{"compound": "O vacancy with added H near the interface of SiO2 on relaxed Si0.5Ge0.5(001)", "system": "a-SiO2 side of interface 1, d = 0.0 Å", "method": "HSE06 hybrid DFT", "remark": "one site in one model; this method missed its lab check", "energy of the +1/-1 transition level relative to the valence-band edge of Si0.5Ge0.5 [eV]": 0.38}